First-principles data

Zr4BNS2 in P-3m1, No. 164 by PET-OMat-S (machine-learned potential) -> stiffness matrix element C44 120.2 GPa
HfVNi2 in P4/mmm, No. 123 by r²SCAN -> calculated energy gap 0.00 eV
Bi6S2Se3Te4 in Cm, No. 8 by PET-OMat-S+D3(BJ) (machine-learned potential) -> bulk modulus 34 GPa
BaCaTi2O6 in Pm, No. 6, at 12 GPa by HSE06 -> calculated energy gap 3.43 eV